## Mn4N (Pm-3m), Bi substituting for Mn (12-fold site), 6.25% Bi
rev-vdW-DF2 results
remark: doubtful: the run may have ended in a false, metastable or unconverged electronic or spin state
density of states within about 0.4 eV of the Fermi level: 1.229 states/eV per atom
net spin moment of the cell: 0.009 μB
largest spin moment on one atom: 0.000 μB

## Cr3Si-type Mo₃Al, substitutional Zr impurity at the Al site (Zr(Al)), 1 out of 8
DFT-LDA results
density of states within about 0.4 eV of the Fermi level: 0.505 states/eV per atom

## SrAg8Ga4 (P-1), In substituting for Ag (10-fold site), 1 in 16
r²SCAN+D4 results
density of states within about 0.4 eV of the Fermi level: 0.286 states/eV per atom

## SnW₂MoS₈ (Pmm2), substitutional Ta impurity at the W site (Ta(W)) (site 1 of 2), 1 out of 4
r²SCAN+D3(BJ)-ATM results
density of states within about 0.4 eV of the Fermi level: 0.271 states/eV per atom

## Sc5Si2Te2 (Cmce)
HSE06 hybrid DFT results
density of states within about 0.4 eV of the Fermi level: 0.651 states/eV per atom

## In₄Ga₂As₃Sb₃ (Pm), neutral As vacancy (V(As)) (site 3 of 3), 24 atoms per supercell
DFT-LDA results
density of states within about 0.4 eV of the Fermi level: 0.183 states/eV per atom

## Y₄Rh₃Pt (P4/mmm), neutral Rh vacancy (V(Rh)) (site 3 of 3), 32 atoms per supercell
DFT (PBEsol) results
density of states within about 0.4 eV of the Fermi level: 0.501 states/eV per atom

## PtPdV₆Si₃Ge (Pm)
r2SCAN meta-GGA results
density of states within about 0.4 eV of the Fermi level: 0.658 states/eV per atom
energy of mixing from PtPdV6Si4 and PtPdV6Ge4 in the Pm structure: 4.758 meV/atom